HSE06 on r2SCAN geometries gives a Ga atom (bonded to 4 O; 3.46 Å from the defect) at an O vacancy (charge +2; the missing O was bonded to 2 In and 1 Zn; nearest metals In at 2.2 Å, Zn at 2.5 Å, Ga at 2.9 Å, In at 3.4 Å and Zn at 3.5 Å) in InGaZnO4 (amorphous, quench rate = 3 K/ps) (remark: such values missed their lab check; a learned potential made the glass) a quadrupole coupling C_Q of ⁷¹Ga of -18.0 MHz.

LAK on r2SCAN geometries gives a Ga atom (neighbours O at 1.84, 1.88, 1.91 and 1.93 Å; nearest metal Ga at 2.95 Å; 2.35 Å from the defect) at an O vacancy (charge +2; the missing O was bonded to 1 In and 2 Ga; nearest metals Ga at 2.3 Å, Ga at 2.3 Å, Ga at 2.6 Å, Ga at 2.8 Å and In at 3.1 Å) in amorphous In-Ga oxide (In:Ga = 1:1) (remark: such values missed their lab check; a learned potential made the glass) a quadrupole coupling C_Q of ⁷¹Ga of 25.2 MHz and a field-gradient asymmetry η of 0.27.

HSE06 on r2SCAN geometries gives a Ga atom (bonded to 5 O at 1.83 to 2.22 Å) in glassy Ga2O3 (pristine, quenched model 2) (remark: such values missed their lab check; a learned potential made the glass) a quadrupole coupling C_Q of ⁷¹Ga of 15.9 MHz.

HSE06 on r2SCAN geometries gives a Ga atom (bonded to 4 O; 3.42 Å from the defect) at interstitial H (charge -1; as H on metal; nearest metals In at 1.8 Å, Zn at 2.0 Å, In at 2.8 Å, Ga at 2.9 Å and Zn at 3.2 Å) in amorphous In-Ga-Zn oxide (In:Ga:Zn = 1:3:2) (remark: such values missed their lab check; a learned potential made the glass; usually not the lowest form at this charge) a quadrupole coupling C_Q of ⁷¹Ga of 13.6 MHz.

LAK on r2SCAN geometries gives a Ga atom (bonded to 4 O; 3.43 Å from the defect) at an O vacancy holding one H (charge +1; as H on metal; the missing O was bonded to 3 Ga; nearest metals Ga at 1.8 Å, Ga at 2.2 Å, Ga at 2.4 Å, Ga at 3.3 Å and Ga at 3.5 Å) in non-crystalline Ga-Zn oxide of metal composition Ga:Zn = 5:1 (remark: such values missed their lab check; a learned potential made the glass) a quadrupole coupling C_Q of ⁷¹Ga of 21.1 MHz.

LAK on r2SCAN geometries predicts that a Ga atom (with a share of the trapped electrons; neighbours O at 1.89, 1.95 and 2.02 Å; nearest metal Zn at 2.52 Å; 1.55 Å from the defect) at an O vacancy (charge 0; the missing O was bonded to 1 Ga and 3 Zn; nearest metals Zn at 1.5 Å, Ga at 1.5 Å, Zn at 2.0 Å, Zn at 2.3 Å and Zn at 3.4 Å) in amorphous In-Ga-Zn oxide (In:Ga:Zn = 1:3:6) (remark: such values missed their lab check; a learned potential made the glass) has a quadrupole coupling C_Q of ⁷¹Ga of -19.1 MHz and a field-gradient asymmetry η of 0.36.

LAK on r2SCAN geometries gives a Ga atom (bonded to 5 O; 3.86 Å from the defect) at an O vacancy holding two H (charge 0; as two H on metals; the missing O was bonded to 1 In, 2 Ga and 1 Zn; nearest metals Zn at 1.9 Å, Ga at 2.0 Å, In at 2.2 Å, Ga at 3.0 Å and Ga at 3.2 Å) in amorphous 1:2:1 indium-gallium-zinc oxide (remark: such values missed their lab check; a learned potential made the glass; includes a lasting rearrangement of the glass) a quadrupole coupling C_Q of ⁷¹Ga of 13.2 MHz.

LAK on r2SCAN geometries predicts that a Ga atom (bonded to 4 O; 2.51 Å from the defect) at interstitial H (charge +1; as a hydroxyl; nearest metals Ga at 2.5 Å, In at 2.6 Å, In at 2.6 Å, Zn at 2.8 Å and In at 2.9 Å) in amorphous 2:1:1 indium-gallium-zinc oxide (remark: such values missed their lab check; a learned potential made the glass; the sign means little, as η is near 1) has a quadrupole coupling C_Q of ⁷¹Ga of -18.3 MHz.

HSE06 on r2SCAN geometries gives a Ga atom (bonded to 6 O; 2.42 Å from the defect) at interstitial H (charge -1; as a hydroxyl; nearest metals Ga at 2.4 Å, In at 2.4 Å, Zn at 2.5 Å, Zn at 2.7 Å and In at 3.1 Å) in amorphous 2:2:1 indium-gallium-zinc oxide (remark: such values missed their lab check; a learned potential made the glass; metals trap two of the electrons, and in HSE06 such forms are almost never as stable as charge +1; includes a lasting rearrangement of the glass) a quadrupole coupling C_Q of ⁷¹Ga of 9.5 MHz.

LAK on r2SCAN geometries predicts that a Ga atom (neighbours O at 1.90, 1.91, 1.97 and 2.02 Å; H at 1.72 Å; nearest metal Ga at 3.11 Å; 1.72 Å from the defect) at an O vacancy holding one H (charge +1; as H on metal; the missing O was bonded to 1 In and 2 Ga; nearest metals Ga at 2.1 Å, Ga at 2.5 Å, In at 3.1 Å, Ga at 3.2 Å and Ga at 3.6 Å) in non-crystalline In-Ga oxide of metal composition In:Ga = 2:1 (remark: such values missed their lab check; a learned potential made the glass) has a quadrupole coupling C_Q of ⁷¹Ga of 13.7 MHz and a field-gradient asymmetry η of 0.13.